Calculated properties

| crystal | system | theory | remark | minimum Ni-Cu internuclear distance [angstrom] | closest Ni-Ni approach [angstrom] | q_Bader(Ni solute) [e] | increase in normal expansion over the pure, solute-free grain boundary [angstrom] |
|---|---|---|---|---|---|---|---|
| Ni at the Σ9 (221)[1-10] symmetric tilt grain boundary in fcc Cu | substituting for Cu, 5.21 solute atoms per nm² | DFT-r2SCAN | the solute's site lies off the boundary plane | 2.45 | 2.53 | -0.07 | -0.04 |